Formula	Symmetry	System	Theory	Remark	Defect formation energy [eV]
MoWTaSi$_{6}$	#107	Ta$_{\mathrm{W}}^{0}$ defect, supercell size: 36 atoms, reference: pure elements	r²SCAN-L	doubtful: it includes the strain energy of another functional's geometry	-0.2